Simulation summary

Formula & Symmetry & Method & Result \\
\hline
InLuNSc$_2$ & No. 123 & PBEsol & resistivity times mean free path, ρλ (in the basal plane) 20.31 10⁻¹⁶ Ω m²; resistivity times mean free path, ρλ (along c) 20.09 10⁻¹⁶ Ω m²; Poisson's ratio (Hill average) 0.194; longitudinal speed of sound in a polycrystal 5.570 km/s; transverse speed of sound in a polycrystal 3.431 km/s; elastic Debye temperature 429.5 K \\
RuSi$_3$Sr & No. 107 & PBEsol & resistivity times mean free path, ρλ (in the basal plane) 13.61 10⁻¹⁶ Ω m²; resistivity times mean free path, ρλ (along c) 19.58 10⁻¹⁶ Ω m²; Poisson's ratio (Hill average) 0.332; longitudinal speed of sound in a polycrystal 5.633 km/s; transverse speed of sound in a polycrystal 2.826 km/s; elastic Debye temperature 361.5 K \\
Ni$_3$PdSi$_2$ & No. 99 & PBEsol & resistivity times mean free path, ρλ (in the basal plane) 23.33 10⁻¹⁶ Ω m²; resistivity times mean free path, ρλ (along c) 31.57 10⁻¹⁶ Ω m²; Poisson's ratio (Hill average) 0.355; longitudinal speed of sound in a polycrystal 6.102 km/s; transverse speed of sound in a polycrystal 2.891 km/s; elastic Debye temperature 424.9 K \\
Ag$_2$BaMgSi & No. 119 & PBEsol & resistivity times mean free path, ρλ (in the basal plane) 20.51 10⁻¹⁶ Ω m²; resistivity times mean free path, ρλ (along c) 31.32 10⁻¹⁶ Ω m²; Poisson's ratio (Hill average) 0.349; longitudinal speed of sound in a polycrystal 3.723 km/s; transverse speed of sound in a polycrystal 1.792 km/s; elastic Debye temperature 211.0 K \\
BaCu$_2$Pt$_3$ & No. 191 & PBEsol & resistivity times mean free path, ρλ (in the basal plane) 18.89 10⁻¹⁶ Ω m²; resistivity times mean free path, ρλ (along c) 22.54 10⁻¹⁶ Ω m²; Poisson's ratio (Hill average) 0.305; longitudinal speed of sound in a polycrystal 4.195 km/s; transverse speed of sound in a polycrystal 2.220 km/s; elastic Debye temperature 284.1 K \\
InPdZr$_2$ & No. 123 & r2SCAN+D3(BJ) & resistivity times mean free path, ρλ (in the basal plane) 11.52 10⁻¹⁶ Ω m²; resistivity times mean free path, ρλ (along c) 13.58 10⁻¹⁶ Ω m² \\
Au$_3$Zn & No. 187 & r²SCAN & resistivity times mean free path, ρλ (in the basal plane) 8.955 10⁻¹⁶ Ω m²; resistivity times mean free path, ρλ (along c) 11.65 10⁻¹⁶ Ω m² \\
VPd & P4/mmm & r2SCAN+SOC & resistivity times mean free path, ρλ (in the basal plane) 7.041 10⁻¹⁶ Ω m²; resistivity times mean free path, ρλ (along c) 7.575 10⁻¹⁶ Ω m² \\
SrPdCuGe2 & I-4m2 & PBEsol & resistivity times mean free path, ρλ (in the basal plane) 12.46 10⁻¹⁶ Ω m²; resistivity times mean free path, ρλ (along c) 10.86 10⁻¹⁶ Ω m²; Poisson's ratio (Hill average) 0.318; longitudinal speed of sound in a polycrystal 4.340 km/s; transverse speed of sound in a polycrystal 2.242 km/s; elastic Debye temperature 281.2 K \\
NiSbZr & No. 186 & PBEsol & resistivity times mean free path, ρλ (in the basal plane) 64.37 10⁻¹⁶ Ω m²; resistivity times mean free path, ρλ (along c) 10.83 10⁻¹⁶ Ω m²; Poisson's ratio (Hill average) 0.276; longitudinal speed of sound in a polycrystal 5.008 km/s; transverse speed of sound in a polycrystal 2.784 km/s; elastic Debye temperature 353.8 K \\
Au$_2$CaGaMg & No. 119 & PBEsol & resistivity times mean free path, ρλ (in the basal plane) 10.63 10⁻¹⁶ Ω m²; resistivity times mean free path, ρλ (along c) 12.87 10⁻¹⁶ Ω m²; Poisson's ratio (Hill average) 0.418 \\
GaPtScTi & No. 99 & r²SCAN & resistivity times mean free path, ρλ (in the basal plane) 16.63 10⁻¹⁶ Ω m²; resistivity times mean free path, ρλ (along c) 12.71 10⁻¹⁶ Ω m² \\